Simulation summary

P on Si's site next to interstitial H in beta-Si3N4 in P63/m (charge 0) was studied in r²SCAN, where its average partial charge from Bader analysis of 3 nitrogen atoms 1.7 Å away from the defect center equals -2.20 e, its Bader charge on a single N atom at 2.1 Å from the defect centre equals -2.01 e, its average partial charge from Bader analysis of 2 silicon atoms 2.8 Å away from the defect center equals 3.08 e, its average partial charge from Bader analysis of 2 silicon atoms 3.0 Å away from the defect center equals 3.08 e, its average partial charge from Bader analysis of 2 silicon atoms 3.1 Å away from the defect center equals 3.08 e and its Bader charge on a single Si atom at 3.2 Å from the defect centre equals 3.09 e.